Computed values

PBE run on wurtzite Si0.5Ge0.5 (space group P63mc), (11-20) surface plane, d_slab = 11.9 Å, hydrogen termination finished: electron affinity = 3.34 eV
PBE0@PBE run on InGaAsP (space group P3m1), (11-20) surface, 4.1 Å film finished: electron affinity = 3.07 eV
PBE run on HfSSe, 2D slab finished: electron affinity = 5.13 eV
PBEsol run on trigonal ordered Mg0.5Zn0.5O (space group P3m1), (11-20) surface plane, film thickness 8.2 Å finished: electron affinity = 3.69 eV